First-principles data

When AgBiO₂ (space group R-3m, no. 166) (fixed NaBiO₂ cell) is calculated with PBEsol, the DOS within ~0.2 eV of EF is 0.065 states/eV per atom.
When InGa2As3 (space group P63mc) is calculated with PBE, the length of lattice vector a is 4.156 angstrom, the cell parameter along the c axis is 20.63 angstrom, the theoretical density is 5.155 g/cc and the avg. NN distance rNN is 2.524 angstrom.
We ran PBE on monoclinic barium bismuthate (space group C2/m, no. 12) (-0.5% strain applied along the [010] axis) (remark: doubtful: the gap is so narrow that the bands may be crossed or inverted) and found that its calculated minimum direct band gap is 0.863 eV.
When NbWO₅ (space group I4mm, no. 107) is calculated with PBE (remark: doubtful: it includes the strain energy of another functional's geometry), the E_f is -2.23 eV atom⁻¹.
We ran MACE-MPA-0 (machine-learned potential) on ZrNb₃O₈ (space group Cmmm, no. 65) and found that its cell volume per atom is 12.5 Å³/atom.
When TaSi₃C₂Ge₂ (space group Pm, no. 6) is calculated with SevenNet-l3i5 (machine-learned potential), the polycrystalline shear modulus in the Voigt-Reuss-Hill approximation is 38.48 GPa, the Young's modulus (Voigt–Reuss–Hill average) is 104.5 GPa, the Voigt-Reuss-Hill Poisson ratio ν_VRH is 0.358, the longitudinal sound velocity vl (polycrystalline) is 5.506 km s⁻¹, the polycrystalline transverse sound velocity is 2.587 km s⁻¹ and the Debye temperature ΘD from the average sound velocity is 346.3 K.
When FeMoSi₂ (space group P2₁, no. 4) (+1.5% [010]/[100] shear strain) is calculated with PBE, the DOS within ~0.2 eV of EF is 0.756 states/eV per atom, the spin polarisation in the vicinity of the Fermi level is 0.49 % and the largest local magnetic moment (spin contribution) is 0.653 Bohr magnetons.
We ran PET-MAD-S 1.6 (machine-learned potential) on K₂TaNbO₆ (space group Amm2, no. 38) (+1.5% biaxial strain in (001), no Poisson relaxation) and found that its strain-induced change in total energy is 7.371 meV per atom and its mean in-plane normal stress in the tension-positive convention is 5.925 GPa.
We ran optB88-vdW on PtNiGe (space group Pmn2₁, no. 31) and found that its E_f is -0.21 eV atom⁻¹.
When pyrochlore lanthanum dititanate (space group Fd-3m, no. 227) ((001)-plane biaxial strain: -1%) is calculated with PBEsol, the strain-induced change in total energy is 2.526 meV per atom and the mean in-plane normal stress in the tension-positive convention is -3.242 GPa.
When face-centered cubic rhodium metal is calculated with rSCAN, the elastic stiffness constant C44 is 197.5 GPa, the Voigt-Reuss-Hill Poisson ratio ν_VRH is 0.258, the longitudinal sound velocity vl (polycrystalline) is 6.340 km s⁻¹, the polycrystalline transverse sound velocity is 3.620 km s⁻¹ and the Debye temperature ΘD from the average sound velocity is 500.0 K. Experimentally, it has a C44 of 184 GPa (single crystal), a Poisson's ratio of 0.26 (fcc), a longitudinal speed of sound of 6190 m/s (fcc, 293 K), a transverse speed of sound of 3.64 km/s and a Debye temperature of 480 K (fcc).
We ran PBE on CsLaNF (space group R3m) (-3% uniaxial strain along [11-20]) and found that its calculated band gap is 1.47 eV.